First-principles data

[transition-state theory on HSE06-D3(BJ)//r2SCAN+rVV10] m-HfO2(-111) with surface hydroxyls present as bridging OH (2.3 nm⁻²) and terminal OH (2.3 nm⁻²), reaction C3H9OSi* + H* → C3H10OSi at a full inhibitor layer of (dimethylamino)trimethylsilane (bound by SiMe3(NMe2) + H* → SiC3H9* + C2H7N; 3.1 per nm²), simulation cell cross-section 1.31 nm² (remark: r2SCAN+rVV10 missed its lab check on layers' densities and losses; a lower path may exist): Arrhenius activation energy for the forward reaction (250 °C) = 0.97 eV, log10[k₊ (s⁻¹)] for the forward reaction at 250 °C = 4.1, log10 of the reverse rate constant in s⁻¹ at 250 °C = 10.2
[r2SCAN+rVV10] bare iridium(111), HfCl4 adsorbed on a full inhibitor layer of aniline (bound by aniline → aniline*; 1.3 per nm²), simulation cell cross-section 1.59 nm² (remark: not checked against measurements): adsorption energy for molecular (undissociated) adsorption, negative if favourable = -2.98 eV
[r2SCAN+rVV10] bare (100) face of TiN, reaction CH3O3S* + H2 → MeSO3H + H* at a full inhibitor layer of methanesulfonic acid (bound by MeSO3H → CH3SO3* + ½ H2; 5.6 per nm²), simulation cell cross-section 1.78 nm² (remark: this method missed its lab check on layers' densities and losses): barrier height measured from the adsorbed state = 2.66 eV, TS energy relative to separated reactants = 2.60 eV, reaction energy from the separated reactants to the adsorbed products = 2.10 eV, energy of the separated products relative to the separated reactants = 3.37 eV, energy cost of desorbing the volatile by-product = 1.27 eV
[ωB97M-V//r2SCAN+rVV10] non-crystalline SiO2 with 4.1 surface OH groups per square nanometer, reaction O-[C3H9Si]* + Co(iPr-amd)2 → O-Co(iPr-amd)* + [C3H9Si]iPr-amd (Co(iPr-amd)2 = bis(N,N'-diisopropylacetamidinato)cobalt) at a full inhibitor layer of (dimethylamino)trimethylsilane (bound by SiMe3(NMe2) + H* → SiC3H9* + C2H7N; 2.8 per nm²), simulation cell cross-section 1.45 nm² (remark: not checked against measurements; one patch of a glass that a learned potential made; the slab has a lower form): reaction energy from the separated reactants to the adsorbed products = 1.09 eV
[r2SCAN+rVV10] bare ruthenium(0001), reaction Ta(NtBu)(NMe2)3 → C10H26N4Ta* + H* (by C-H scission; Ta(NtBu)(NMe2)3 = (tert-butylimido)tris(dimethylamido)tantalum) at a full inhibitor layer of butanethiol (bound by BuSH → C4H9S* + ½ H2; 5.7 per nm²), simulation cell cross-section 1.57 nm² (remark: not checked against measurements; a surface atom is drawn up, over an unknown barrier; from a constrained structure, not a true saddle): TS energy relative to separated reactants = 4.70 eV, barrier height measured from the adsorbed state = 5.45 eV, ΔE_TS = E_TS(with inhibitor) − E_TS(without inhibitor), best site on each surface = 8.29 eV
[optB88-vdW//r2SCAN+rVV10] bare W(110), H2 adsorbed on a full inhibitor layer of octylphosphonic acid (bound by OctPO3H2 → PC8H18O3* + ½ H2; 5.4 per nm²), 1.48 nm² cell (remark: r2SCAN+rVV10 missed its lab check on layers' densities and losses): adsorption energy for molecular (undissociated) adsorption, negative if favourable = -0.02 eV
[transition-state theory on ωB97M-V//r2SCAN+rVV10] amorphous Al2O3 with 7.2 F per nm², reaction Hf(NEtMe)4 → Hf(NEtMe)3* + NEtMe* (Hf(NEtMe)4 = tetrakis(ethylmethylamido)hafnium), 2.22 nm² cell, gas at 10 Pa (remark: r2SCAN+rVV10 missed its lab check on sticking probabilities; includes a rearrangement of the surface; one patch of a glass that a learned potential made; the slab has a lower form): Arrhenius activation energy referenced to the adsorbed state at 250 °C = 0.89 eV, log10 of the rate constant from the adsorbed state in s⁻¹ at 250 °C = 4.1
[transition-state theory on r2SCAN+rVV10] bare Cu(111), HfCl4 adsorbed on a full inhibitor layer of 1-hexene (bound by BuCHCH2 → C6H11* + ½ H2; 2.7 per nm²), less one molecule per cell,, 1.48 nm² cell (remark: not checked against measurements; the inhibitors move aside, over an unknown barrier; with estimated vibrations): Arrhenius activation energy of molecular desorption at 250 °C = 1.53 eV, log₁₀ of the Arrhenius prefactor for desorption of the intact molecule, in s⁻¹, at 250 °C = 16.8, log10[k_des,mol (s⁻¹)] at 150 °C = -1.4, log10[k_des,mol (s⁻¹)] at 250 °C = 2.1, log10[k_des,mol (s⁻¹)] at 350 °C = 4.4